At the PET-OMat-S (machine-learned potential) level, Hf3Ni2Si3Ge (Cm) shows an enthalpy of formation of -0.72 eV per atom. According to PET-MAD-S 1.6 (machine-learned potential), NbBaF6 (Fm-3m) has an enthalpy of formation of -3.57 eV per atom.